Simulation summary

Q: What does LDA give for Ta2ZnSn (Pmmm)?
A: The theoretical band gap is 0.00 eV.

Task: estimate the r²SCAN result for GaAlNAs (P3m1) (+1.5% uniaxial strain along [0001]).
Answer: theoretical band gap 0.00 eV

Q: What does AM05 give for Ni3Sn2Sb2 (Cm, no. 8)?
A: The theoretical band gap is 0.00 eV.

Q: What does LAK give for Lu2TaNbO8 (C2, no. 5)?
A: The theoretical band gap is 4.15 eV.

Task: estimate the PBEsol result for GaInPAs (R3m, no. 160).
Answer: theoretical band gap 0.00 eV

Task: estimate the HSE06 result for Hf3ZrSe8 (C2/m, no. 12) (-1% biaxial strain in the (100) plane).
Answer: theoretical band gap 0.93 eV

Task: estimate the rev-vdW-DF2 result for HfSnS3Se (Cm, no. 8) (+2% biaxial strain in the (001) plane, other dimensions held).
Answer: theoretical band gap 0.00 eV

Q: What does GFN1-xTB (tight binding) give for SnSi4C5 (R3m, no. 160) (+2% biaxial strain in the (10-10) plane)?
A: The theoretical band gap is 1.50 eV.